{"compound": "Mo2W5", "space_group": "#12", "method": "PBEsol", "shortest distance between two atoms [Å]": 2.722}
{"compound": "SnTiCaSrO6", "space_group": "#82", "method": "PBEsol", "electron effective mass [electron masses]": 0.75}
{"compound": "(010) WZnO4 surface", "space_group": "#13", "system": "5.8 Å thick layer", "method": "PBE", "mean distance to the nearest neighbour [Å]": 1.864, "distance between the film's outermost nuclei [Å]": 4.412, "shortest distance between two atoms [Å]": 1.797}
{"compound": "molybdenite (MoS2)", "space_group": "#194", "method": "LDA", "theoretical widest gap near the Fermi level [eV]": 0.712, "theoretical gap between filled and empty levels [eV]": 0.712}
{"compound": "(010) monoclinic NaOH surface", "system": "15.2 Å thick layer", "method": "PBEsol", "electron affinity [eV]": 1.38}
{"compound": "Sc", "space_group": "#225", "method": "PBEsol", "density of states within about 0.4 eV of the Fermi level [states/eV per atom]": 1.800, "shear modulus (Hill average) [GPa]": 25.60, "Young's modulus (Hill average) [GPa]": 66.37, "elastic constant C11 [GPa]": 73.89, "elastic constant C12 [GPa]": 44.51, "elastic constant C44 [GPa]": 37.13, "expt.": "Sc (P63/mmc): shear modulus = 29 GPa (polycrystal, 296 K), Young's modulus = 75.5 GPa (296 K, low reliability)"}
{"compound": "KAuF4", "space_group": "I4/mcm", "system": "Cl substituting for F, 1 in 16", "method": "revPBE", "remark": "doubtful: it includes the strain energy of another functional's geometry", "substitution energy [eV]": 1.48}
{"compound": "tetragonal MnCuAs", "space_group": "#129", "system": "neutral As vacancy, 24 atoms per supercell", "method": "PBE", "density of states within about 0.4 eV of the Fermi level [states/eV per atom]": 0.441, "spin polarisation near the Fermi level [%]": 4.96, "net spin moment of the cell [μB]": 0.345, "largest spin moment on one atom [μB]": 3.924}